Within r2SCAN meta-GGA, the (111) surface of YMg2Si2 in P4/mmm is found to have an E_surf of 0.94 J/m².